- beta-Si3N4 (P63/m), Ge on N's site, on the N site with 3 Si neighbours at a mean 1.73 Å, net spin 1 μB at charge +2 and 0 μB at charge +1: HSE06 (remark: one charge is never the lowest (negative U)) mass-weighted displacement ΔQ between charge states +2 and +1 1.27 amu^½ Å, maximum ionic displacement between the +2 and +1 charge states 0.11 Å
- 4H-SiC, boron–boron defect pair (B_C–B_C), 4H polytype, charge -1, spin 1/2, on the quasi-cubic site of C and the quasi-cubic site of C, about Cs symmetry: PBEsol on HSE06 geometries net spin magnetization summed over all B sites 0.40 electrons, net spin magnetization summed over all C sites 0.33 electrons, net spin magnetization summed over all Si sites 0.27 electrons
- amorphous HfO2 with 6.7 OH groups/nm², surface Hf atom (bonded to 6 O, and to N of the adsorbate; 1.4 Å below the adsorbate-free surface's top heavy atom) beside intact adsorbed HfCp(NMe2)3, at a coverage of 0.84/nm²: r²SCAN+rVV10 (remark: one small patch, and a learned potential made the glass; at best metastable, as a reacted form is lower; a bond of the surface opens) shortest Hf–O bond length 2.05 Å, d_max(Hf–O) 2.29 Å, surface–adsorbate Hf–N bond length 2.33 Å
- NiSi (#62), freestanding 0.47-nm-diameter nanowire oriented along the [001] direction, modeled as a periodic Ni4Si4 cell of 8 atoms: PBEsol on rescaled r²SCAN geometries (remark: not checked against measurements) E − E_bulk per atom at 0 K 1.459 eV per atom, excess energy per unit nominal surface area at 0 K 2.30 J/m^2
- zircon-type HfSiO4, interstitial aluminum (Al_i), at the global minimum of its migration energy profile: r2SCAN (remark: not checked against measurements) lowest principal value of the force dipole tensor at defect charge q = +3, Fermi level at the top of the valence band (positive when it dilates the crystal) 7.3 eV, elastic dipole tensor, middle principal component, q = +3, EF at VBM, positive if the defect expands the lattice 11.0 eV, P_max(q = +3, EF = E_VBM), largest eigenvalue of the elastic dipole tensor (positive = expansion) 19.8 eV
- Ru (#194), 2D triangular Ru_6 cluster adsorbed on the (0001) facet, non-reconstructed, single atomic layer continuing the substrate stacking, 6×6 surface unit cell, A-step terminated (square microfacets): PBEsol energy gain upon relaxation 0.93 eV, average nearest-neighbor distance within the island 2.616 Å, mean height ⟨h⟩ measured from the clean terrace 1.93 Å
- NH-terminated TiN(111) (1 ML of NH on the sites of the next N layer), surface N atom (bonded to 6 Ti; 2.3 Å below the surface's top heavy atom; one of 12 alike): RPBE ΔSCF on r²SCAN+rVV10 geometries (remark: its lab check passed, but had no case like this; an idealized termination) N 1s BE (vs. EF, one-point calibration to experiment) 397.11 eV, N 1s binding energy shift relative to the substrate peak -0.11 eV
- gas-phase reaction Ir(thd)(C2H4)2 → Ir(C2H4)2 + thd, thd: 2,2,6,6-tetramethyl-3,5-heptanedionato: a collision-limit estimate on PBE0-D3(BJ) (remark: not checked against measurements) log10 of an upper bound on the high-pressure rate constant in s⁻¹ at 200 °C -18.8, log10 of an upper bound on the high-pressure rate constant in s⁻¹ at 300 °C -11.6, log10 of an upper bound on the high-pressure rate constant in s⁻¹ at 400 °C -6.6